LDA gives Nb a DOS within ~0.4 eV of E$_{F}$ of 1.452 states/eV per atom.